Formula, Symmetry, Case, Method, d_NN(La–F) at q = +1 [Å], "La displacement from the ideal lattice site, charge state +1 [Å]", d_NN(La–F) at q = 0 [Å], "La displacement from the ideal lattice site, charge state 0 [Å]"
α-aluminium trifluoride, "R-3c, no. 167", La_Al, DFT (r2SCAN), 2.22, 0.35, 2.23, 0.25